First-principles data

[HSE06 on r2SCAN+rVV10 geometries] rhombohedral-stacked WSe₂ bilayer in the AbA BcB configuration, biaxial strain of +2%, stacking sequence read from the bottom up, capital letters denote anions (remark: not checked against measurements): valence band splitting at the K point (top two bands) = 57 meV, ⟨φ⟩_top − ⟨φ⟩_bottom (layer averages of the electrostatic potential at the atoms) = -50.1 mV
[HSE06 on r2SCAN+rVV10 geometries] rhombohedral-stacked MoS₂ bilayer in the AbA BcB configuration, registry given bottom first, anions in caps (remark: not checked against measurements): valence band splitting at the K point (top two bands) = 54 meV, ⟨φ⟩_top − ⟨φ⟩_bottom (layer averages of the electrostatic potential at the atoms) = -48.6 mV
[rev-vdW-DF2 with spin-orbit coupling] a parallel bilayer of H-MoTe2 in AbA BcB stacking, at -4% biaxial strain, sites lettered from the bottom, anions in capitals (remark: not checked against measurements): valence band splitting at the K point (top two bands) = 47 meV, ⟨φ⟩_top − ⟨φ⟩_bottom (layer averages of the electrostatic potential at the atoms) = -33.0 mV